Simulation summary

ordered K₀.₅Na₀.₅MgSi₂O₅F (C2/m, #12) ([100] axis strained by -4.5%, remaining dimensions unchanged) was studied in GGA-PBEsol, where its static dielectric constant equals 6.2. Within r²SCAN, zinc metasilicate (R3c, #161) is found to have a static dielectric constant of 24.2. ZrO2 (P42/nmc) (+1.5% shear strain between [100] and [001]) was studied in r²SCAN, where its static dielectric constant equals 54.1. As measured, unstrained ZrO2 (tetragonal, P42/nmc) has a static permittivity of 26 (ceramic, 298 K, at 100 kHz). Within GGA-PBEsol, Ca₂SnS₃ (Immm, #71) is found to have a static dielectric constant of 67.9. Within GGA-PBEsol, Cd3Mg2S4Se (R3m) (remark: doubtful) is found to have a static dielectric constant of 8.7. ordered Mg₀.₅Cd₀.₅S₀.₂₅Te₀.₇₅ (Cm, #8) ((001) in-plane biaxial strain of -2.4%) was studied in r²SCAN, where its static dielectric constant equals 8.6. Within GGA-PBEsol, Au₃TaSe₄ (P4̄3m, #215) (remark: doubtful) is found to have a static dielectric constant of 9.3. Within GGA-PBEsol, BiYF₆ (Fm3̄m, #225) is found to have a static dielectric constant of 7.8. Within GGA-PBEsol, KNbS₃ (R3̄, #148) (remark: doubtful) is found to have a static dielectric constant of 13.9. SrSeO4 (I41/a) (-2.25% biaxial strain in the (001) plane, other dimensions held) was studied in GGA-PBEsol, where its static dielectric constant equals 9.7. TiGeO₄ (I4̄m2, #119) was studied in r2SCAN+D3(BJ)-ATM, where its static dielectric constant equals 16.2. Within r²SCAN, BaSiN₂ (I4̄2d, #122) (+2.4% (110) biaxial strain, out-of-plane dimension fixed) is found to have a static dielectric constant of 32.4. Within r²SCAN, ordered Mg₀.₅Zn₀.₂₅Cd₀.₂₅Se (Cm, #8) ((010) in-plane biaxial strain of +2%) is found to have a static dielectric constant of 8.4. Within GGA-PBEsol, La₅YSc₂O₁₂ (P1, #1) is found to have a static dielectric constant of 17.9. Sc2SbAsO6 (R3m) was studied in r2SCAN+D3(BJ), where its static dielectric constant equals 10.5. Within GGA-PBEsol, cubic calcium difluoride ([110]–[001] shear strain: +2.25%) is found to have a static dielectric constant of 8.1. In the lab, unstrained CaF2 (Fm-3m) shows a static permittivity of 6.64 (303 K).